Computed values

crystal; space group; method; result
HfCs3Te3I; P63, #173; r2SCAN+rVV10; heat of formation -1.4 eV per atom
YRu2B2; I4/mmm; PBEsol, at 300 K with vibrations; finite-temperature volume V at room temperature (DFT-PBEsol, vibrations included) 14.22 Å³/atom